DFT results

We ran LDA (VWN) on Te₂O₂SeS (space group Pm) (remark: doubtful: it includes the strain energy of another functional's geometry) and found that its mixing enthalpy with respect to P21/m TeOSe and P21/m TeOS is 2.206 meV/atom.